According to HSE06 on r²SCAN geometries, a hydroxyl's O at interstitial H (charge -1; with two electrons trapped on metals) in non-crystalline Ga-Zn oxide of metal composition Ga:Zn = 1:1 (remark: such values missed their lab check; a learned potential made the glass; some sites may ionize in a larger cell; most sites include a lasting rearrangement of the glass) has a ¹⁷O quadrupole coupling constant magnitude C_Q averaged over the 6 sites where the ¹⁷O bonds to 2 Zn of 6.09 MHz and a ¹⁷O quadrupole coupling constant magnitude C_Q averaged over the 6 sites where the ¹⁷O bonds to 3 Zn of 4.23 MHz.